Calculated properties

* sodium hexafluoroplumbate (Na2PbF6) in Immm: r2SCAN+rVV10, averaged at 300 K avg. mh* 4.31 m_0
* BaBiO2I in Cmcm: r2SCAN, averaged at 300 K avg. mh* 2.71 m_0
* TlIF6 in R-3: r2SCAN, averaged at 300 K avg. mh* 1.79 m_0
* potassium hexafluoroplumbate (K2PbF6) in P-3m1: r2SCAN+rVV10, averaged at 300 K avg. mh* 5.61 m_0
* Tl2SnCl6 in Fm-3m: r2SCAN+rVV10, averaged at 300 K avg. mh* 1.53 m_0
* TlSnF3 in R3c: r2SCAN, averaged at 300 K avg. mh* 2.42 m_0
* K2CdBr2F2 in I4/mmm: r2SCAN, averaged at 300 K avg. mh* 3.63 m_0
* CdCl2 in I41/amd: r2SCAN+D4, averaged at 300 K avg. mh* 3.09 m_0
* TlGeCl2F in P2_1/m: r2SCAN, averaged at 300 K avg. mh* 2.33 m_0
* CdBeO2 in Pna2_1: r2SCAN+rVV10, averaged at 300 K avg. mh* 1.94 m_0
* Bi(IO3)2Br in C2: r2SCAN, averaged at 300 K avg. mh* 1.71 m_0
* PbYCuS3 in Pnma: r2SCAN+rVV10, averaged at 300 K avg. mh* 1.84 m_0
* indium(III) arsenate (InAsO4) in Cmcm: r2SCAN+rVV10, averaged at 300 K avg. mh* 1.91 m_0